When Ru2VGa in Fm-3m is calculated with DFT (r2SCAN), the E_f is -0.55 eV/atom.
When LiMgRhCl6 in P2/m is calculated with DFT (r2SCAN), the mean atomic volume is 22.3 A^3/atom.
When SrAg2O4 in Cmmm is calculated with DFT (r2SCAN), the mean atomic volume is 15.6 A^3/atom.
When Li4SrCa5 in R-3m is calculated with PBE+D3, the calculated density is 1.59 g cm⁻³ and the D(EF) is 1.03 per eV per atom.
We ran r2SCAN+rVV10 on Co2(AsO4)F in I41/amd and found that its E_f is -1.52 eV/atom.
We ran DFT (r2SCAN) on Ca2Al2(B2O5)(BO3)2 in C2/c and found that its calculated electronic band gap is 5.79 eV.
When InAl2P3 in Cmc21 is calculated with HSEsol, the E_f is -0.58 eV/atom.
When NaYHg2S4 in C2/m is calculated with DFT (r2SCAN), the magnetic moment is 0.00 μ_B/atom.
When BaNiC2 in P4/mmm is calculated with hybrid DFT (HSE06), the calculated electronic band gap is 0.00 eV.
When cesium hexafluorobismuthate in R-3 is calculated with PBE0, the calculated direct gap Eg^dir is 6.48 eV, the calculated density is 4.60 g cm⁻³ and the energy above the lowest-energy combination of other phases is -141 meV/atom.
We ran DFT (r2SCAN) on rock-salt titanium carbide and found that its magnetic moment is 0.00 μ_B/atom.
When Cu4Au2O7 in C2 is calculated with r2SCANh, the calculated electronic band gap is 2.11 eV.
We ran r2SCAN+rVV10 on ordered Na0.5Li0.5Cl in P-4n2 and found that its mean atomic volume is 20.3 A^3/atom.
When CuFeCr4S8 in F-43m (element: Fe) is calculated with r2SCAN+U+V, the mean r2SCAN linear-response U is 5.41 eV and the r2SCAN linear-response inter-site V averaged over the ligands is 0.65 eV.
When LiTlBeF4 in P63 is calculated with hybrid DFT (HSE06), the magnetic moment is 0.00 μ_B/atom.
When YHfSbO6 in P-1 is calculated with DFT (r2SCAN), the calculated density is 7.33 g cm⁻³ and the cohesion energy is 6.36 eV/atom.
We ran DFT (r2SCAN) on Ba2VO3N in Pnma and found that its electronic part of the relative permittivity at the r²SCAN level is 4.03.
When AcAuZn in P63/mmc is calculated with DFT-PBE, the calculated electronic band gap is 0.00 eV.
When CaGdAgS3 in C2/m is calculated with r2SCAN+rVV10, the modulus of volume elasticity is 68 GPa, the modulus of rigidity is 30 GPa and the tensile modulus is 79 GPa.
We ran DFT-PBEsol on Ir2MnAl in R-3m and found that its PBEsol-calculated μ_0M_s is 0.00 T.
We ran DFT (r2SCAN) on YReB4 in Pbam and found that its calculated density is 8.51 g cm⁻³, its energy above the lowest-energy combination of other phases is -17 meV/atom, its cohesion energy is 6.71 eV/atom and its D(EF) is 0.26 per eV per atom.
We ran DFT (r2SCAN) on TlCd(NO2)3 in R3 and found that its calculated density is 4.93 g cm⁻³, its energy above the lowest-energy combination of other phases is 106 meV/atom and its cohesion energy is 3.63 eV/atom.
When BiMgTaO6 in P-421m is calculated with hybrid DFT (HSE06), the calculated direct gap Eg^dir is 1.80 eV.
When Ti4H5 in R-3m is calculated with DFT (r2SCAN), the calculated density is 4.01 g cm⁻³, the energy above the lowest-energy combination of other phases is 35 meV/atom, the cohesion energy is 3.81 eV/atom and the D(EF) is 0.67 per eV per atom.